DFT results

DFT-r2SCAN predicts that Mn2Pd5Au5 (space group C2/m, monoclinic) has a C46 of -0.9 GPa. r²SCAN+rVV10 predicts that CsTlCdSe2 (space group C2/m) has a distance to the convex hull of 32 meV/atom, a cohesive energy of 2.85 eV atom⁻¹, a ρ of 5.89 g/cm³ and an energy of formation including the spin-orbit interaction of -0.858 eV atom⁻¹. DFT-r2SCAN gives CaRhIrP2 (space group P3221) a me* (∥ ab) of 1.4 mₑ and a conduction-band effective mass along c of 0.99 mₑ. r²SCAN+U gives Bi2FeSnO6 (space group P21/c) a site-averaged Fe spin moment (incl. induced contributions) of 4 Bohr magnetons. DFT-r2SCAN predicts that K2Li(SCN)3 (space group Pna21, orthorhombic) has an electron DOS effective mass of 5.6 mₑ, an effective DOS Nc (T = 300 K) of 3.3e+20 cm⁻³, a gap to the next-higher conduction band of 0.00 eV, a hole effective mass of 3.5 mₑ, a hole DOS effective mass of 5.6 mₑ and a valence band effective density of states Nv at 300 K of 3.3e+20 cm⁻³. DFT-r2SCAN predicts that K2CrO3(SO4) (space group P21/c) has an EFG tensor eigenvalue Vzz for Cr of 3.93 ×10²¹ V/m², an EFG asymmetry parameter η at the Cr site of 0.20, an absolute value of eQV_zz/h at the chromium nucleus of 14.3 MHz, a position of the highest-frequency peak in the chromium NQR spectrum of 7.18 MHz, an EFG tensor eigenvalue Vzz for S of 6.49 ×10²¹ V/m² and an EFG asymmetry parameter η at the S site of 0.05. DFT-r2SCAN gives ScSb2 (space group Pnma) a DOS(EF) of 0.47 per eV per atom. DFT-r2SCAN predicts that LaMg2As2 (space group P-3m1, trigonal) has a C11 of 116 GPa, a C12 of 39.9 GPa, a C13 of 42.8 GPa, a C33 of 110 GPa, a C44 of 52.1 GPa and a C14 of 9.1 GPa. DFT-r2SCAN gives Nb4N5 (space group I4/m, tetragonal) a spectral reflectance R(λ) at 450 nm of 39 %, a spectral reflectance R(λ) at 550 nm of 61 %, a spectral reflectance R(λ) at 633 nm of 66 % and a spectral reflectance R(λ) at 650 nm of 67 %. DFT-r2SCAN gives AuNbS2 (space group P-6m2, hexagonal) an absorptive part of the interband relative permittivity at 3 eV of 10 and an absorptive part of the interband relative permittivity at 5 eV of 13. DFT-r2SCAN gives InGa4Al (space group C2/m, monoclinic) a n(In 5s) per atom summed over filled states of 1.3, a centre of gravity of the occupied In 5s states with respect to the Fermi energy of -4.29 eV, a n(In 5p) per atom summed over filled states of 1.5, a centre of gravity of the occupied In 5p states with respect to the Fermi energy of -3.79 eV, a n(Ga 4s) per atom summed over filled states of 1.2 and a centre of gravity of the occupied Ga 4s states with respect to the Fermi energy of -5.70 eV. DFT-r2SCAN gives CdThTeO6 (space group P-31c) an average net Bader charge per Cd atom of 1.35 e, an average net Bader charge per Th atom of 2.89 e, an average net Bader charge per Te atom of 3.45 e and an average net Bader charge per O atom of -1.28 e. DFT-r2SCAN gives Tb12Re5C15 (space group P-62m, hexagonal) a n(Tb 5d) per atom summed over filled states of 2.0, a centre of gravity of the occupied Tb 5d states with respect to the Fermi energy of -3.34 eV, a n(Re 5d) per atom summed over filled states of 5.6, a centre of gravity of the occupied Re 5d states with respect to the Fermi energy of -3.57 eV, a n(C 2p) per atom summed over filled states of 3.2 and a centre of gravity of the occupied C 2p states with respect to the Fermi energy of -3.88 eV. DFT-r2SCAN gives Ag6ZnAl (space group P-6m2, hexagonal) a bare Drude plasma energy of 7.37 eV, a lowest unscreened intraband plasma energy over electric-field directions of 6.80 eV, a plasmonic FOM (−Re ε/Im ε) at 633 nm of 3.3, an αs (opaque sample) of 16 %, a VLT (10 nm film) of 42 % and a width of the hyperbolic region of 0.00 eV. DFT-r2SCAN gives La2Rh3Bi2 (space group I213, cubic) a CIELAB lightness L* of 72, a redness (a*) of 2, a b* of 3 and a C*ab of 3. r²SCAN+U predicts that BaFeF6 (space group R-3m) has a ρ of 4.57 g/cm³. DFT-r2SCAN predicts that Pd2CuAg6 (space group C2/m, monoclinic) has a G of 34.7 GPa, an E-modulus of 95.3 GPa, a ν of 0.37, a ρ of 10.6 g/cm³, a bulk modulus under hydrostatic loading of 123 GPa and a universal elastic anisotropy index of 1.6. DFT-r2SCAN gives YMg5Au6 (space group P2/m) a spectral reflectance R(λ) at 450 nm of 76 %, a spectral reflectance R(λ) at 550 nm of 82 %, a spectral reflectance R(λ) at 633 nm of 83 % and a spectral reflectance R(λ) at 650 nm of 83 %. DFT-r2SCAN predicts that Sr2ZrNbO6 (space group Fm-3m, cubic) has a Re εr at 633 nm wavelength of 1.3 and an imaginary part of the dielectric constant at a wavelength of 633 nm of 0.16. DFT-r2SCAN gives Rh5Pt4 (space group I4/mmm, tetragonal) an average net Bader charge per Rh atom of 0.16 e and an average net Bader charge per Pt atom of -0.20 e. r²SCAN+rVV10 gives C24H26N4O14 (space group P-1, triclinic) a me* of 11.00 mₑ. r²SCAN+rVV10 predicts that CsIn3Cl8 (space group P-3m1, trigonal) has a splitting of the top two valence bands of 1.14 eV. DFT-r2SCAN gives CaMg2Pd (space group Cmcm, orthorhombic) a formation energy from the elements of -0.48 eV atom⁻¹. r²SCAN+rVV10 gives C5H6O4 (space group P-1) a minimum hydrogen–oxygen bond distance d_min of 1.01 Å, a minimum carbon–hydrogen bond distance d_min of 1.08 Å, a minimum carbon–oxygen bond distance d_min of 1.23 Å and a C–C nearest-neighbor distance of 1.34 Å.